Calculated properties

Calculations on Zn_Ag (13-fold site) in Ag2Sn [P-62m] (1 in 18) with DFT-HSE06 yield a substitutional energy of 0.32 eV. Calculations on B substituting for Hg in cinnabar-type HgSe [P3221] (1 in 12) with DFT-r2SCAN yield a substitutional energy of 1.90 eV.